Task: estimate the r²SCAN+rVV10//rev-vdW-DF2 result for Mo(321) with adsorbed NHN (remark: the same calculation in rev-vdW-DF2 missed its lab check).
Answer: ΔEf [NH3(g)/H2(g) reference] 0.12 eV

Task: estimate the RPBE//rev-vdW-DF2 result for Ru(10-15) with adsorbed CH3C(C)C(CH2)CH3 (remark: the same calculation in rev-vdW-DF2 missed its lab check).
Answer: ΔEf [CH4(g)/H2(g) reference] 5.71 eV

Task: estimate the RPBE//rev-vdW-DF2 result for SiBr2CH3 on Si-terminated Mo3Si(110) (remark: the same calculation in rev-vdW-DF2 missed its lab check).
Answer: formation energy relative to CH4(g), SiH4(g), HBr(g) and H2(g) -1.63 eV

Task: estimate the DD-PBE0 result for N on O's site in amorphous Ga-Zn oxide (Ga:Zn = 1:2) (at an O site originally bonded to Zn at 1.96 Å, Zn at 1.97 Å, Zn at 1.99 Å, Zn at 2.00 Å, Fermi level at the conduction band minimum, against ½N2 and ½O2) (remark: a learned potential made the glass; not checked against measurements, and a related check on crystals missed; a single hole may be bound too weakly; one site in one model).
Answer: defect formation energy, q = 0 4.79 eV

Task: estimate the HSE06 (relaxed in HSE06) result for the O-site N dopant in amorphous InGaZnO (In/Ga/Zn = 4/1/1) (O site originally coordinated by three In at 2.11, 2.11 and 2.11 Å, Fermi level at the CBM, relative to ½N2 and ½O2) (remark: a learned potential made the glass; not checked against measurements, and a related check on crystals missed; one site in one model; may include the glass's own relaxation).
Answer: defect formation energy, q = +1 5.88 eV, defect formation energy, q = 0 4.75 eV and defect formation energy, q = -1 4.03 eV

Q: What does r²SCAN+rVV10//rev-vdW-DF2 give for ring-closed C(CHCH3)CCHCHCH adsorbed on the silicon-terminated (111) face of NiSi2 (remark: the same calculation in rev-vdW-DF2 missed its lab check)?
A: The ΔEf [CH4(g)/H2(g) reference] is 7.73 eV.

Q: What does hybrid DFT (HSE06) give for an interstitial N2 molecule in amorphous In-Ga-Zn oxide (In:Ga:Zn = 3:2:1) (at the edge of a void, where it stays intact as N2 at net charge 0, neither N attached to a metal, electron chemical potential at the CBM, N2 gas reservoir) (remark: a learned potential made the glass; not checked against measurements; without dispersion; one site in one model)?
A: The defect formation energy, q = 0 is 1.82 eV.

Q: What does DFT (r2SCAN) give for interstitial fluorine in amorphous indium gallium zinc oxide (In:Ga:Zn = 1:1:2) (at a site where it rests at charge -1 as a fluoride ion, with F bonded to In at 2.15 Å, In at 2.19 Å, Zn at 2.20 Å, In at 2.28 Å, Fermi level at the conduction band minimum, against ½F2) (remark: a learned potential made the glass; not checked against measurements; one site in one model)?
A: The defect formation energy, q = -1 is -2.68 eV.